formula	symmetry	method	remark	ΔE_mix vs. Cm Ge2Bi2Se5 and Cm Ge2Sb2Se5 [meV per atom]
Ge2BiSbSe5	Cm	DFT (PBEsol)	doubtful: the cell and its end members may not have kept one structure	1.556